[r2SCAN on HSE06 geometries] beta-silicon nitride, Al–O defect pair (Al_Si–O_i), charge 0, spin 1/2, about C1 symmetry, nucleus: Si with 4 N at 1.73 to 1.74 Å, 3.29 Å from the atom with the most spin (remark: the isotropic part lacks core polarization): isotropic ²⁹Si hyperfine parameter A_iso = 15.6 MHz, A_dip(²⁹Si) (A∥ = A_iso + 2A_dip) = -0.50 MHz
[r2SCAN on HSE06 geometries] Si2N2O [Cmc21], vacancy of N, charge 0, spin 1/2, about C1 symmetry, nucleus: Si with 1 O at 1.63 Å and 2 N at 1.72 to 1.75 Å, 3.22 Å from the atom with the most spin (remark: a lower, rearranged state exists; the state is in doubt; the isotropic part lacks core polarization): isotropic ²⁹Si hyperfine parameter A_iso = -358 MHz, A_dip(²⁹Si) (A∥ = A_iso + 2A_dip) = -20.7 MHz
[r2SCAN on HSE06 geometries] alpha-quartz silica, C atom occupying an O lattice site (C_O), charge +1, spin 1/2, about C1 symmetry, nucleus: Si with 4 O at 1.59 to 1.67 Å, 2.84 Å from the atom with the most spin (remark: this charge is never the stable one; the isotropic part lacks core polarization): isotropic ²⁹Si hyperfine parameter A_iso = 3.56 MHz, A_dip(²⁹Si) (A∥ = A_iso + 2A_dip) = 0.72 MHz
[HSE06] diamond cubic silicon [Fd-3m, #227], interstitial Ta (Ta_i), charge +2, spin 3/2, about Td symmetry, nucleus: Si with 4 Si at 2.35 to 2.36 Å, 4.54 Å from the atom with the most spin, mean of 12 alike (remark: sensitive to the k-mesh; the isotropic part lacks core polarization): isotropic ²⁹Si hyperfine parameter A_iso = -1.87 MHz, A_dip(²⁹Si) (A∥ = A_iso + 2A_dip) = 0.11 MHz
[DD-PBE0 on HSE06 geometries] 4H-silicon carbide, F–O defect pair (F_i–O_i), 4H polytype, charge 0, spin 1/2, about Cs symmetry, nucleus: Si with 4 C at 1.88 to 1.91 Å, 4.6 Å from the atom with the most spin (remark: this charge is never the stable one; the isotropic part lacks core polarization): isotropic ²⁹Si hyperfine parameter A_iso = -26.7 MHz, A_dip(²⁹Si) (A∥ = A_iso + 2A_dip) = -4.82 MHz
[r2SCAN on HSE06 geometries] hafnon (hafnium silicate), F atom occupying an O lattice site (F_O), charge 0, spin 1/2, about Cs symmetry, nucleus: Si with 4 O at 1.64 to 1.66 Å and 1 Si at 2.66 Å, 2.66 Å from the atom with the most spin (remark: this charge is never the stable one; the isotropic part lacks core polarization): isotropic ²⁹Si hyperfine parameter A_iso = -0.20 MHz, A_dip(²⁹Si) (A∥ = A_iso + 2A_dip) = -7.22 MHz
[DD-PBE0 on HSE06 geometries] rutile tin dioxide [P4_2/mnm, #136], Si atom occupying a Sn lattice site (Si_Sn), charge +1, spin 1/2, about C2v symmetry, nucleus: Si with 5 O at 1.74 to 1.82 Å, part of the defect, 2.13 Å from the atom with the most spin (remark: the isotropic part lacks core polarization): isotropic ²⁹Si hyperfine parameter A_iso = 9.57 MHz, A_dip(²⁹Si) (A∥ = A_iso + 2A_dip) = -0.38 MHz